[r2SCAN+rVV10] (0001)-oriented 4H-SiC with a single OH attached to every outermost silicon atom, F atom (bonded to B) of intact adsorbed BF3, adsorbed at a surface density of 1.02 × 10¹⁴ per cm² (remark: an idealized termination): bond length F-B = 1.35 Å, height above the adsorbate-free surface's top heavy atom = 2.3 Å
[r2SCAN+rVV10] 0.25 ML O(hcp)/Ru(0001)-(2×2), F atom (bonded to B, and to Ru of the surface) of intact adsorbed BF3, adsorbed at a surface density of 0.99 × 10¹⁴ per cm²: bond length F-B = 1.48 Å, bond length F-Ru (to the surface) = 2.27 Å, height above the adsorbate-free surface's top heavy atom = 1.0 Å
[r2SCAN+rVV10] hydroxylated α-Al2O3(0001) termination with 15.3 μ-OH/nm², F atom (bonded to B; accepting 2 H bonds from O; one of 3 alike) of intact adsorbed BF3, adsorbed at a surface density of 0.73 × 10¹⁴ per cm²: bond length F-B = 1.39 Å, shortest hydrogen-bond length from H to its acceptor (accepted from O) = 2.16 Å, height above the adsorbate-free surface's top heavy atom = 2.2 Å